When a surface Hf atom (bonded to 6 O, and to F of the adsorbate; 1.2 Å below the adsorbate-free surface's top heavy atom) beside reacted XeF2 (split into Xe (on Hf) and 2 × F (on Hf)) on clean m-HfO₂(001) (surface coverage 0.95 nm⁻²) is calculated with PBEsol ΔSCF on r2SCAN+rVV10 geometries (remark: its lab check passed, but had no case like this; the surface is metastable, as it has a lower form; its calibration, in a metal, may not carry over; other products may be lower; less sure for a transition metal in a compound), the core-level Hf 4f7/2 binding energy (from the vacuum level of the adsorbate-free surface, calibrated to one measured line) is 21.74 eV.